With DD-PBE0 on HSE06 geometries, we obtain for the (F$_{\mathrm{C}}$–Al$_{\mathrm{Si}}$) defect complex in 4H-SiC in P6$_{3}$mc (4H polytype, charge +1, spin 1/2, on the hexagonal site of Si and the quasi-cubic site of C, about Cs symmetry, nucleus: Si with 4 C at 1.88 to 1.92 Å, 2.91 Å from the atom with the most spin, mean of 2 alike) (remark: this charge is never the stable one) a net spin on the atom (in its Voronoi cell) of 0.011 electrons.
With PBEsol on HSE06 geometries, we obtain for F on O's site next to Y on Hf's site in monoclinic HfO2 in P21/c (charge -1, spin 1/2, on the O site with 3 Hf at a mean 2.08 Å, about C1 symmetry, nucleus: Hf with 7 O at 2.04 to 2.26 Å, 5.65 Å from the atom with the most spin) a net spin on the atom (in its Voronoi cell) of 0.015 electrons.